CuAuNiSn2 (space group P3m1) was studied in DFT (LDA), where its lowest zone-center optical phonon frequency (negative if imaginary) equals 57.16 cm⁻¹.
Al2PAs (space group Pmn21) was studied in GFN1-xTB (tight binding), where its lowest zone-center optical phonon frequency (negative if imaginary) equals 49.58 cm⁻¹.
Within MACE-MPA-0 (machine-learned potential), Ca3Nb2TiO9 (space group P-3m1) is found to have a lowest zone-center optical phonon frequency (negative if imaginary) of -158.0 cm⁻¹.
Within hybrid DFT (HSE06), SrHg<sub>4</sub>Ge<sub>3</sub> (space group No. 123) is found to have a lowest zone-center optical phonon frequency (negative if imaginary) of 21.81 cm⁻¹.
Ca2MgAu2 (space group Immm) was studied in DFT (r2SCAN), where its lowest zone-center optical phonon frequency (negative if imaginary) equals 56.19 cm⁻¹.
Hg<sub>4</sub>Zn<sub>2</sub>S<sub>3</sub>Te<sub>3</sub> (space group No. 156) was studied in DFT-PBEsol, where its lowest zone-center optical phonon frequency (negative if imaginary) equals 13.84 cm⁻¹.
ScMnPb (space group No. 129) was studied in DFT (LDA), where its lowest zone-center optical phonon frequency (negative if imaginary) equals 57.06 cm⁻¹.
Within hybrid DFT (HSE06), IrRh7 (space group Fm-3m) is found to have a lowest zone-center optical phonon frequency (negative if imaginary) of 126.6 cm⁻¹.